First-principles data

r2SCAN meta-GGA predicts that a Ba atom occupying a Te lattice site (Ba_Te) in α-TeO₂ (P4₁2₁2, #92) has a distance from the Ba atom to its nearest neighbour, O (charge 0) of 2.52 Å, a displacement of the Ba atom from the lattice site (charge 0) of 0.66 Å, a distance from the Ba atom to its nearest neighbour, O (charge -2) of 2.56 Å and a displacement of the Ba atom from the lattice site (charge -2) of 0.63 Å.
DD-RSH-CAM predicts that Ba on Zr's site in HfZrO4 (P21) (an ordered alloy) (remark: this charge state isn't settled) has a distance from the Ba atom to its nearest neighbour, O (charge +4) of 2.45 Å, a displacement of the Ba atom from the lattice site (charge +4) of 0.44 Å, a distance from the Ba atom to its nearest neighbour, O (charge +2) of 2.43 Å, a displacement of the Ba atom from the lattice site (charge +2) of 0.42 Å, a distance from the Ba atom to its nearest neighbour, O (charge 0) of 2.45 Å and a displacement of the Ba atom from the lattice site (charge 0) of 0.45 Å.